Simulation summary

PBEsol + Boltzmann transport with a constant mean free path gives Ni5P3Sr (Cmcm) (structure optimized with r2SCAN, axes chosen so that b > c > a) (remark: the same calculation in r2SCAN missed its lab check; a component's sign depends on the scattering that is assumed) a low-field Hall coefficient R0 for H ∥ a at T = 295 K of -0.016 ×10⁻¹⁰ m³/C, an ordinary Hall coefficient R0 at 295 K in a weak field parallel to b (negative for electron-like carriers) of -0.701 ×10⁻¹⁰ m³/C, a weak-field ordinary Hall constant at 295 K for a c-axis field (positive if hole-like) of 2.06 ×10⁻¹⁰ m³/C and a low-field ordinary Hall constant at 295 K, averaged over field directions (positive if hole-like) of 0.447 ×10⁻¹⁰ m³/C. r²SCAN + Boltzmann transport with a constant mean free path gives Sc2AlSi2 (P4/mbm) (r2SCAN structure) (remark: this method missed its lab check; the bands' parts of the mean Hall coefficient nearly cancel, so unequal scattering could change even its sign) a low-field Hall coefficient R0 for H ∥ a at T = 295 K of 3.37 ×10⁻¹⁰ m³/C, a weak-field ordinary Hall constant at 295 K for a c-axis field (positive if hole-like) of -6.73 ×10⁻¹⁰ m³/C and a low-field ordinary Hall constant at 295 K, averaged over field directions (positive if hole-like) of 0.005 ×10⁻¹⁰ m³/C. LAK + Boltzmann transport with a constant mean free path gives MoSi2-type PdZr2 (crystal structure from r2SCAN) (remark: the same calculation in r2SCAN missed its lab check) a low-field Hall coefficient R0 for H ∥ a at T = 295 K of 2.56 ×10⁻¹⁰ m³/C, a weak-field ordinary Hall constant at 295 K for a c-axis field (positive if hole-like) of -0.867 ×10⁻¹⁰ m³/C and a low-field ordinary Hall constant at 295 K, averaged over field directions (positive if hole-like) of 1.41 ×10⁻¹⁰ m³/C. HSE06 + Boltzmann transport with a constant relaxation time gives Mg2Rh (I4/mmm) (crystal structure from r2SCAN) (remark: the same calculation in r2SCAN missed its lab check on Hall coefficients for a constant mean free path) a low-field Hall coefficient R0 for H ∥ a at T = 295 K of -0.251 ×10⁻¹⁰ m³/C, a weak-field ordinary Hall constant at 295 K for a c-axis field (positive if hole-like) of 1.98 ×10⁻¹⁰ m³/C and a low-field ordinary Hall constant at 295 K, averaged over field directions (positive if hole-like) of 0.494 ×10⁻¹⁰ m³/C. PBEsol + Boltzmann transport with a constant relaxation time gives O6Re2Sb (C2/c) (r2SCAN-relaxed structure, b < c < a) (remark: the same calculation in r2SCAN missed its lab check on Hall coefficients for a constant mean free path; so anisotropic that a polycrystal's value can lie far from the mean) a low-field ordinary Hall constant at 295 K, averaged over field directions (positive if hole-like) of -5.90 ×10⁻¹⁰ m³/C. r²SCAN + Boltzmann transport with a constant mean free path predicts that HfRe2 (P63/mmc) (crystal structure from r2SCAN) (remark: this method missed its lab check; the bands' parts of the mean Hall coefficient nearly cancel, so unequal scattering could change even its sign) has a low-field Hall coefficient R0 for H ∥ a at T = 295 K of -0.788 ×10⁻¹⁰ m³/C, a weak-field ordinary Hall constant at 295 K for a c-axis field (positive if hole-like) of 3.87 ×10⁻¹⁰ m³/C and a low-field ordinary Hall constant at 295 K, averaged over field directions (positive if hole-like) of 0.764 ×10⁻¹⁰ m³/C. PBEsol + Boltzmann transport with a constant relaxation time gives BaAuSn3 (I4mm) (r2SCAN structure) (remark: the same calculation in r2SCAN missed its lab check on Hall coefficients for a constant mean free path; so anisotropic that a polycrystal's value can lie far from the mean) a low-field Hall coefficient R0 for H ∥ a at T = 295 K of 8.75 ×10⁻¹⁰ m³/C, a weak-field ordinary Hall constant at 295 K for a c-axis field (positive if hole-like) of 7.32 ×10⁻¹⁰ m³/C and a low-field ordinary Hall constant at 295 K, averaged over field directions (positive if hole-like) of 8.28 ×10⁻¹⁰ m³/C. HSE06 + Boltzmann transport with a constant relaxation time predicts that molybdenum digermanide (Pnma) (crystal structure from r2SCAN, cell edges b, a, c in order of increasing length) (remark: the same calculation in r2SCAN missed its lab check on Hall coefficients for a constant mean free path; its Fermi surface is small, so slight doping could change this greatly; a component's sign depends on the scattering that is assumed) has a low-field Hall coefficient R0 for H ∥ a at T = 295 K of -11.3 ×10⁻¹⁰ m³/C, an ordinary Hall coefficient R0 at 295 K in a weak field parallel to b (negative for electron-like carriers) of -126 ×10⁻¹⁰ m³/C, a weak-field ordinary Hall constant at 295 K for a c-axis field (positive if hole-like) of -168 ×10⁻¹⁰ m³/C and a low-field ordinary Hall constant at 295 K, averaged over field directions (positive if hole-like) of -102 ×10⁻¹⁰ m³/C. HSE06 + Boltzmann transport with a constant mean free path gives CGaY3 (Pm-3m) (crystal structure from r2SCAN) (remark: the same calculation in r2SCAN missed its lab check; its Fermi surface is small, so slight doping could change this greatly) an ordinary RH at 295 K (low-field limit, negative if electron-like) of -213 ×10⁻¹⁰ m³/C. r²SCAN + Boltzmann transport with electron-phonon scattering predicts that L12 Rh3V (remark: this method missed its lab check on Hall coefficients for a constant mean free path) has an ordinary RH at 295 K (low-field limit, negative if electron-like) of 3.58 ×10⁻¹⁰ m³/C and a phonon-limited μH(295 K) of 35 cm2/V·s. PBEsol + Boltzmann transport with a constant relaxation time predicts that Li2Ni12P7 (P-6) (crystal structure from r2SCAN) (remark: the same calculation in r2SCAN missed its lab check on Hall coefficients for a constant mean free path; a component's sign depends on the scattering that is assumed; so anisotropic that a polycrystal's value can lie far from the mean) has a low-field Hall coefficient R0 for H ∥ a at T = 295 K of 5.87 ×10⁻¹⁰ m³/C, a weak-field ordinary Hall constant at 295 K for a c-axis field (positive if hole-like) of -3.05 ×10⁻¹⁰ m³/C and a low-field ordinary Hall constant at 295 K, averaged over field directions (positive if hole-like) of 2.90 ×10⁻¹⁰ m³/C. LAK + Boltzmann transport with a constant mean free path predicts that B2BaRh2 (I4/mmm) (crystal structure from r2SCAN) (remark: the same calculation in r2SCAN missed its lab check; the mean Hall coefficient's sign depends on the scattering that is assumed) has a low-field Hall coefficient R0 for H ∥ a at T = 295 K of -7.51 ×10⁻¹⁰ m³/C, a weak-field ordinary Hall constant at 295 K for a c-axis field (positive if hole-like) of 17.8 ×10⁻¹⁰ m³/C and a low-field ordinary Hall constant at 295 K, averaged over field directions (positive if hole-like) of 0.937 ×10⁻¹⁰ m³/C. HSE06 + Boltzmann transport with a constant relaxation time gives Hf2Ni (I4/mcm) (crystal structure from r2SCAN) (remark: the same calculation in r2SCAN missed its lab check on Hall coefficients for a constant mean free path; a component's sign depends on the scattering that is assumed) a low-field Hall coefficient R0 for H ∥ a at T = 295 K of 5.03 ×10⁻¹⁰ m³/C, a weak-field ordinary Hall constant at 295 K for a c-axis field (positive if hole-like) of 0.443 ×10⁻¹⁰ m³/C and a low-field ordinary Hall constant at 295 K, averaged over field directions (positive if hole-like) of 3.50 ×10⁻¹⁰ m³/C. r²SCAN + Boltzmann transport with a constant relaxation time gives α-GeTa3 (crystal structure from r2SCAN) (remark: this method missed its lab check on Hall coefficients for a constant mean free path) a low-field Hall coefficient R0 for H ∥ a at T = 295 K of 6.22 ×10⁻¹⁰ m³/C, a weak-field ordinary Hall constant at 295 K for a c-axis field (positive if hole-like) of 3.16 ×10⁻¹⁰ m³/C and a low-field ordinary Hall constant at 295 K, averaged over field directions (positive if hole-like) of 5.20 ×10⁻¹⁰ m³/C. LAK + Boltzmann transport with a constant mean free path predicts that Li5Na2Sn4 (R-3m) (crystal structure from r2SCAN) (remark: the same calculation in r2SCAN missed its lab check; so anisotropic that a polycrystal's value can lie far from the mean; numerically unsure, as it hardly conducts in one direction) has a low-field Hall coefficient R0 for H ∥ a at T = 295 K of -2.97 ×10⁻¹⁰ m³/C, a weak-field ordinary Hall constant at 295 K for a c-axis field (positive if hole-like) of -5.49 ×10⁻¹⁰ m³/C and a low-field ordinary Hall constant at 295 K, averaged over field directions (positive if hole-like) of -3.81 ×10⁻¹⁰ m³/C. PBEsol + Boltzmann transport with a constant relaxation time predicts that Ag2MgZn (Fm-3m) (crystal structure from r2SCAN) (remark: the same calculation in r2SCAN missed its lab check on Hall coefficients for a constant mean free path) has an ordinary RH at 295 K (low-field limit, negative if electron-like) of 0.192 ×10⁻¹⁰ m³/C. HSE06 + Boltzmann transport with a constant relaxation time gives As2BaCu6 (P4/mmm) (crystal structure from r2SCAN) (remark: the same calculation in r2SCAN missed its lab check on Hall coefficients for a constant mean free path) a low-field Hall coefficient R0 for H ∥ a at T = 295 K of 5.23 ×10⁻¹⁰ m³/C, a weak-field ordinary Hall constant at 295 K for a c-axis field (positive if hole-like) of -5.36 ×10⁻¹⁰ m³/C and a low-field ordinary Hall constant at 295 K, averaged over field directions (positive if hole-like) of 1.70 ×10⁻¹⁰ m³/C. r²SCAN + spin-orbit coupling + Boltzmann transport with a constant relaxation time gives L10 HgPt (crystal structure from r2SCAN) (remark: the same calculation in r2SCAN missed its lab check on Hall coefficients for a constant mean free path; the mean Hall coefficient's sign depends on the scattering that is assumed) a low-field Hall coefficient R0 for H ∥ a at T = 295 K of -0.140 ×10⁻¹⁰ m³/C, a weak-field ordinary Hall constant at 295 K for a c-axis field (positive if hole-like) of 1.42 ×10⁻¹⁰ m³/C and a low-field ordinary Hall constant at 295 K, averaged over field directions (positive if hole-like) of 0.381 ×10⁻¹⁰ m³/C. r²SCAN + spin-orbit coupling + Boltzmann transport with a constant relaxation time gives Co2HfSi2 (I4/mmm) (crystal structure from r2SCAN) (remark: the same calculation in r2SCAN missed its lab check on Hall coefficients for a constant mean free path; a component's sign depends on the scattering that is assumed) a low-field Hall coefficient R0 for H ∥ a at T = 295 K of 1.35 ×10⁻¹⁰ m³/C, a weak-field ordinary Hall constant at 295 K for a c-axis field (positive if hole-like) of 1.36 ×10⁻¹⁰ m³/C and a low-field ordinary Hall constant at 295 K, averaged over field directions (positive if hole-like) of 1.36 ×10⁻¹⁰ m³/C. r²SCAN + Boltzmann transport with a constant mean free path gives Y3Pd4 (R-3) (r2SCAN structure) (remark: this method missed its lab check; the mean Hall coefficient's sign depends on the scattering that is assumed; the bands' parts of the mean Hall coefficient nearly cancel, so unequal scattering could change even its sign) a low-field Hall coefficient R0 for H ∥ a at T = 295 K of 0.065 ×10⁻¹⁰ m³/C, a weak-field ordinary Hall constant at 295 K for a c-axis field (positive if hole-like) of 2.10 ×10⁻¹⁰ m³/C and a low-field ordinary Hall constant at 295 K, averaged over field directions (positive if hole-like) of 0.743 ×10⁻¹⁰ m³/C. LAK + Boltzmann transport with a constant relaxation time predicts that monoclinic tantalum(IV) telluride (C2/m) (r2SCAN-relaxed structure, b < c < a) (remark: the same calculation in r2SCAN missed its lab check on Hall coefficients for a constant mean free path; without dispersion, so weakly bound layers or chains may lie too far apart; so anisotropic that a polycrystal's value can lie far from the mean) has a low-field ordinary Hall constant at 295 K, averaged over field directions (positive if hole-like) of -2.70 ×10⁻¹⁰ m³/C. r²SCAN + Boltzmann transport with a constant relaxation time predicts that L12 NbZn3 (crystal structure from r2SCAN) (remark: this method missed its lab check on Hall coefficients for a constant mean free path; the mean Hall coefficient's sign depends on the scattering that is assumed) has an ordinary RH at 295 K (low-field limit, negative if electron-like) of -2.31 ×10⁻¹⁰ m³/C. HSE06 + Boltzmann transport with a constant mean free path predicts that CaGe2Li (Pnma) (crystal structure from r2SCAN, cell edges b, a, c in order of increasing length) (remark: the same calculation in r2SCAN missed its lab check; so anisotropic that a polycrystal's value can lie far from the mean) has a low-field Hall coefficient R0 for H ∥ a at T = 295 K of 4.51 ×10⁻¹⁰ m³/C, an ordinary Hall coefficient R0 at 295 K in a weak field parallel to b (negative for electron-like carriers) of 11.5 ×10⁻¹⁰ m³/C, a weak-field ordinary Hall constant at 295 K for a c-axis field (positive if hole-like) of 6.88 ×10⁻¹⁰ m³/C and a low-field ordinary Hall constant at 295 K, averaged over field directions (positive if hole-like) of 7.63 ×10⁻¹⁰ m³/C. r²SCAN + Boltzmann transport with electron-phonon scattering gives ZrTi2O (Cmmm) (axes c < a < b) (remark: this method missed its lab check on Hall coefficients for a constant mean free path) a low-field Hall coefficient R0 for H ∥ a at T = 295 K of -0.941 ×10⁻¹⁰ m³/C, an ordinary Hall coefficient R0 at 295 K in a weak field parallel to b (negative for electron-like carriers) of 1.76 ×10⁻¹⁰ m³/C, a weak-field ordinary Hall constant at 295 K for a c-axis field (positive if hole-like) of -3.09 ×10⁻¹⁰ m³/C, a low-field ordinary Hall constant at 295 K, averaged over field directions (positive if hole-like) of -0.755 ×10⁻¹⁰ m³/C and a lattice-scattering-limited Hall mobility at 295 K based on averages over directions of 2.6 cm2/V·s. r²SCAN + Boltzmann transport with a constant relaxation time gives CaGe2 (P63mc) (r2SCAN structure) (remark: this method missed its lab check on Hall coefficients for a constant mean free path; the mean Hall coefficient's sign depends on the scattering that is assumed) a low-field Hall coefficient R0 for H ∥ a at T = 295 K of 50.9 ×10⁻¹⁰ m³/C, a weak-field ordinary Hall constant at 295 K for a c-axis field (positive if hole-like) of 5.83 ×10⁻¹⁰ m³/C and a low-field ordinary Hall constant at 295 K, averaged over field directions (positive if hole-like) of 35.9 ×10⁻¹⁰ m³/C. r²SCAN + Boltzmann transport with a constant relaxation time gives CuMg4Y (Cmmm) (crystal structure from r2SCAN, cell edges c, a, b in order of increasing length) (remark: this method missed its lab check on Hall coefficients for a constant mean free path; a component's sign depends on the scattering that is assumed; so anisotropic that a polycrystal's value can lie far from the mean) a low-field Hall coefficient R0 for H ∥ a at T = 295 K of -0.428 ×10⁻¹⁰ m³/C, an ordinary Hall coefficient R0 at 295 K in a weak field parallel to b (negative for electron-like carriers) of 0.259 ×10⁻¹⁰ m³/C, a weak-field ordinary Hall constant at 295 K for a c-axis field (positive if hole-like) of -1.13 ×10⁻¹⁰ m³/C and a low-field ordinary Hall constant at 295 K, averaged over field directions (positive if hole-like) of -0.432 ×10⁻¹⁰ m³/C. HSE06 + Boltzmann transport with a constant mean free path predicts that AgCdSb (F-43m) (crystal structure from r2SCAN) (remark: the same calculation in r2SCAN missed its lab check; without dispersion, so weakly bound layers or chains may lie too far apart; the mean Hall coefficient's sign depends on the scattering that is assumed) has an ordinary RH at 295 K (low-field limit, negative if electron-like) of 0.855 ×10⁻¹⁰ m³/C. r²SCAN + Boltzmann transport with a constant relaxation time gives C2Lu2Re (Pnma) (crystal structure from r2SCAN, cell edges b, a, c in order of increasing length) (remark: this method missed its lab check on Hall coefficients for a constant mean free path) a low-field Hall coefficient R0 for H ∥ a at T = 295 K of -4.85 ×10⁻¹⁰ m³/C, an ordinary Hall coefficient R0 at 295 K in a weak field parallel to b (negative for electron-like carriers) of 11.2 ×10⁻¹⁰ m³/C, a weak-field ordinary Hall constant at 295 K for a c-axis field (positive if hole-like) of -5.11 ×10⁻¹⁰ m³/C and a low-field ordinary Hall constant at 295 K, averaged over field directions (positive if hole-like) of 0.425 ×10⁻¹⁰ m³/C. HSE06 + Boltzmann transport with a constant relaxation time gives B4Nb3 (Immm) (structure optimized with r2SCAN, axes chosen so that c > b > a) (remark: the same calculation in r2SCAN missed its lab check on Hall coefficients for a constant mean free path) a low-field Hall coefficient R0 for H ∥ a at T = 295 K of -3.20 ×10⁻¹⁰ m³/C, an ordinary Hall coefficient R0 at 295 K in a weak field parallel to b (negative for electron-like carriers) of -0.143 ×10⁻¹⁰ m³/C, a weak-field ordinary Hall constant at 295 K for a c-axis field (positive if hole-like) of -1.45 ×10⁻¹⁰ m³/C and a low-field ordinary Hall constant at 295 K, averaged over field directions (positive if hole-like) of -1.60 ×10⁻¹⁰ m³/C. LAK + Boltzmann transport with a constant relaxation time predicts that LuPtGe (Pnma) (r2SCAN structure, axes b < a < c) (remark: the same calculation in r2SCAN missed its lab check on Hall coefficients for a constant mean free path; so anisotropic that a polycrystal's value can lie far from the mean) has a low-field Hall coefficient R0 for H ∥ a at T = 295 K of 7.36 ×10⁻¹⁰ m³/C, an ordinary Hall coefficient R0 at 295 K in a weak field parallel to b (negative for electron-like carriers) of 1.76 ×10⁻¹⁰ m³/C, a weak-field ordinary Hall constant at 295 K for a c-axis field (positive if hole-like) of 3.51 ×10⁻¹⁰ m³/C and a low-field ordinary Hall constant at 295 K, averaged over field directions (positive if hole-like) of 4.21 ×10⁻¹⁰ m³/C. RPBE + Boltzmann transport with electron-phonon scattering gives Hg3Tl (Pm-3m) (remark: the same calculation in r2SCAN missed its lab check on Hall coefficients for a constant mean free path; the phonons aren't converged) an ordinary RH at 295 K (low-field limit, negative if electron-like) of -6.81 ×10⁻¹⁰ m³/C and a phonon-limited μH(295 K) of 9.5 cm2/V·s. r²SCAN + spin-orbit coupling + Boltzmann transport with a constant relaxation time predicts that GeRhTa (Pnma) (crystal structure from r2SCAN, cell edges b, a, c in order of increasing length) (remark: the same calculation in r2SCAN missed its lab check on Hall coefficients for a constant mean free path; the mean Hall coefficient's sign depends on the scattering that is assumed) has a low-field Hall coefficient R0 for H ∥ a at T = 295 K of -14.0 ×10⁻¹⁰ m³/C, an ordinary Hall coefficient R0 at 295 K in a weak field parallel to b (negative for electron-like carriers) of -0.764 ×10⁻¹⁰ m³/C, a weak-field ordinary Hall constant at 295 K for a c-axis field (positive if hole-like) of -41.7 ×10⁻¹⁰ m³/C and a low-field ordinary Hall constant at 295 K, averaged over field directions (positive if hole-like) of -18.8 ×10⁻¹⁰ m³/C.